First-principles data

DFT (PBEsol) run on MgZnO2 [R-3m], +2.4% [0001] uniaxial strain, lateral dimensions fixed finished: electron effective mass = 0.25 m₀
PBE+D3(BJ) run on Mo3WS8 [Imm2], +0.5% strain applied along the [100] axis (remark: doubtful) finished: electron effective mass = 0.58 m₀
r2SCAN meta-GGA run on La2Hf2O5Se2 [I4/mmm], at p = 4 GPa finished: electron effective mass = 0.57 m₀
r2SCAN meta-GGA run on YGaO3 [P63/mmc] finished: electron effective mass = 0.37 m₀
DFT (PBE) run on Sc2InAlO6 [Cm], in the Sc2GaAlO6 lattice finished: electron effective mass = 0.42 m₀
DFT (PBEsol) run on TiSn3O6 [P4/mmm] (remark: doubtful) finished: electron effective mass = 0.70 m₀
DFT (PBE) run on PbZn4S5 [I-4m2] finished: electron effective mass = 0.72 m₀
DFT (PBEsol) run on Ca2TiSnO6 [Pmm2] (remark: doubtful) finished: electron effective mass = 0.65 m₀
DFT (PBEsol) run on Ge3Si3N8 [Pm], under biaxial strain of +0.75% in the (001) plane finished: electron effective mass = 0.36 m₀
DFT (PBE) run on Y3In5N8 [Cmm2], under biaxial strain of +1.2% in the (001) plane finished: electron effective mass = 0.16 m₀
DFT (PBE) run on GaAlO3 [Cm], -3% biaxial strain in the (001) plane finished: electron effective mass = 0.32 m₀
r2SCAN meta-GGA run on Lu2GaAlS5O [Cm] finished: electron effective mass = 0.37 m₀
DFT (PBEsol) run on LaYNb2O8 [P2], -0.75% biaxial strain in the (100) plane finished: electron effective mass = 1.72 m₀
DFT-LDA run on CuP2 [P21/c] finished: electron effective mass = 0.65 m₀
DFT (PBE) run on zinc-blende GaP [F-43m] (remark: doubtful) finished: electron effective mass = 0.10 m₀ [observed: electron mass = 0.35 m_e (zincblende, X minimum)]
DFT (PBE) run on Ba3ZrHf2O9 [P4/mmm] finished: electron effective mass = 0.54 m₀